First-principles data

reduced-density amorphous InGaZnO₄ (ρ = 4.75 g cm⁻³), O atom (bonded to 1 In and 2 Zn at 1.87 to 1.99 Å), defect-free, melt-quenched sample 2 by r²SCAN with semicore states (remark: such values missed their lab check; a learned potential made the glass; the sign means little, as η is near 1) => ¹⁷O QCC (C_Q) 5.73 MHz